{"compound": "LaNi2As2", "space_group": "P4/nmm", "system": "(112) surface", "method": "RPBE", "DFT-RPBE adsorption energy Ead of molecularly adsorbed H2 [eV]": -0.10}
{"compound": "tetragonal Ge1 Zr3", "space_group": "P4_2/n", "system": "(110) surface", "method": "RPBE", "DFT-RPBE adsorption energy Ead of molecularly adsorbed H2 [eV]": -0.12}